Simulation summary

WGa9 in Cm, no. 8; r²SCAN; density ρ 6.91 g/cc; energy relative to competing phases 73 meV per atom; atomization energy per atom 3.32 eV atom⁻¹; total density of states (TDOS) at EF 0.15 per eV per atom
Cu2OF2 in Fddd, no. 70; r2SCAN+U+rVV10; density ρ 4.30 g/cc; energy relative to competing phases 96 meV per atom
YMnTe3 in Cmcm; r2SCAN+rVV10; density ρ 6.39 g/cc; energy relative to competing phases 43 meV per atom; atomization energy per atom 4.10 eV atom⁻¹; total density of states (TDOS) at EF 0.35 per eV per atom
RhBF6 in P-1, no. 2; r²SCAN; density ρ 3.64 g/cc; energy relative to competing phases 11 meV per atom; atomization energy per atom 4.51 eV atom⁻¹
EuPtTiTe5 in Pm, no. 6; r²SCAN; density ρ 6.72 g/cc; energy relative to competing phases 68 meV per atom; atomization energy per atom 3.88 eV atom⁻¹; total density of states (TDOS) at EF 0.49 per eV per atom
Mg3GeO5 in P-1, no. 2, treated as non-magnetic; r2SCAN+U; density ρ 4.20 g/cc
MgB2C2 in Pnnm, no. 58; r²SCAN; density ρ 3.12 g/cc; atomization energy per atom 5.46 eV atom⁻¹
α-Bi2O2(SeO3), treated as non-magnetic; r2SCAN+rVV10; density ρ 7.61 g/cc; atomization energy per atom 4.01 eV atom⁻¹
Fe5CoGa2 in Pn-3m, no. 224; r²SCAN; density ρ 8.26 g/cc; energy relative to competing phases 62 meV per atom; atomization energy per atom 4.31 eV atom⁻¹; total density of states (TDOS) at EF 1.01 per eV per atom
Sc5Ir2Bi in I4/mcm, no. 140; r²SCAN; density ρ 7.88 g/cc; energy relative to competing phases 43 meV per atom; atomization energy per atom 5.40 eV atom⁻¹; total density of states (TDOS) at EF 0.96 per eV per atom
CaNi3Se4 in C2/m, no. 12; r²SCAN; density ρ 5.67 g/cc; energy relative to competing phases 159 meV per atom; atomization energy per atom 3.95 eV atom⁻¹; total density of states (TDOS) at EF 0.15 per eV per atom
Zn2SiO4 (zinc orthosilicate) in I-42d, no. 122; r²SCAN; density ρ 4.67 g/cc; energy relative to competing phases 16 meV per atom; atomization energy per atom 4.96 eV atom⁻¹ [experiment: Zn2SiO4 (willemite, R-3): density 4 g/cm³]
RuSbTe4 in Pca21, no. 29; r2SCAN+rVV10; density ρ 7.38 g/cc; energy relative to competing phases 73 meV per atom; atomization energy per atom 3.44 eV atom⁻¹; total density of states (TDOS) at EF 0.25 per eV per atom
Cu2GeO5 in P-1, no. 2; r²SCAN; density ρ 5.65 g/cc; energy relative to competing phases 96 meV per atom; atomization energy per atom 4.21 eV atom⁻¹
Sr3MgGeP4 in Pc, no. 7; r²SCAN; density ρ 3.46 g/cc; energy relative to competing phases 67 meV per atom; atomization energy per atom 3.73 eV atom⁻¹
CrMoF7 in P21/c, no. 14; r2SCAN+U+rVV10; density ρ 4.20 g/cc; energy relative to competing phases 15 meV per atom
Sr4Sn5W2O12 in P-1, no. 2, treated as non-magnetic; r²SCAN; density ρ 6.09 g/cc; atomization energy per atom 5.35 eV atom⁻¹; total density of states (TDOS) at EF 0.123 per eV per atom
Cr23C6-type Ni23B6; GGA-PBEsol; density ρ 8.60 g/cc; energy relative to competing phases 29 meV per atom; total density of states (TDOS) at EF 1.05 per eV per atom
FeCo7 in P-6m2, no. 187; r²SCAN; density ρ 8.99 g/cc; energy relative to competing phases 103 meV per atom; atomization energy per atom 4.67 eV atom⁻¹; total density of states (TDOS) at EF 0.90 per eV per atom
SiSe3 in Cmce; r2SCAN+rVV10; density ρ 3.96 g/cc; energy relative to competing phases 18 meV per atom; atomization energy per atom 3.59 eV atom⁻¹
YCu3O6 in P21/c, no. 14; r²SCAN; density ρ 5.78 g/cc; energy relative to competing phases 11 meV per atom; atomization energy per atom 4.77 eV atom⁻¹
InNbS4 in P2/c, no spin; r2SCAN+rVV10; density ρ 4.24 g/cc; atomization energy per atom 4.45 eV atom⁻¹
ScNi3H in P63/mmc, no. 194; r²SCAN; density ρ 7.14 g/cc; energy relative to competing phases 51 meV per atom; atomization energy per atom 4.41 eV atom⁻¹; total density of states (TDOS) at EF 0.08 per eV per atom
Gd2SnO5 in Cm, no. 8; r2SCAN+rVV10; density ρ 7.85 g/cc; energy relative to competing phases 89 meV per atom; atomization energy per atom 6.36 eV atom⁻¹
Rh2Si2Se in P-4m2, no spin; r2SCAN+rVV10; density ρ 6.44 g/cc; atomization energy per atom 5.33 eV atom⁻¹; total density of states (TDOS) at EF 0.275 per eV per atom
Ga2Si in P63/mmc, no. 194; r²SCAN; density ρ 4.40 g/cc; energy relative to competing phases 201 meV per atom; atomization energy per atom 3.25 eV atom⁻¹; total density of states (TDOS) at EF 0.36 per eV per atom
Sr2Th4H13 in Pmmm; r²SCAN; density ρ 7.29 g/cc; energy relative to competing phases 3 meV per atom; atomization energy per atom 3.63 eV atom⁻¹; total density of states (TDOS) at EF 0.20 per eV per atom
La3V4Fe3 in P4/nmm; r²SCAN; density ρ 6.19 g/cc; energy relative to competing phases 69 meV per atom; atomization energy per atom 4.45 eV atom⁻¹; total density of states (TDOS) at EF 0.88 per eV per atom
SnVO2 in P21/c, no. 14; r2SCAN+U+rVV10; density ρ 5.58 g/cc; energy relative to competing phases 53 meV per atom; total density of states (TDOS) at EF 0.11 per eV per atom
ErMn3B in P4mm, no. 99; r²SCAN; density ρ 7.83 g/cc; total density of states (TDOS) at EF 0.776 per eV per atom
CaRuInGe2 in P4/nmm, no. 129; r²SCAN; density ρ 6.30 g/cc; energy relative to competing phases 122 meV per atom; atomization energy per atom 4.08 eV atom⁻¹; total density of states (TDOS) at EF 0.34 per eV per atom
PbSi6 in P21/m, no. 11; r²SCAN; density ρ 4.00 g/cc; energy relative to competing phases 30 meV per atom; atomization energy per atom 4.37 eV atom⁻¹; total density of states (TDOS) at EF 0.09 per eV per atom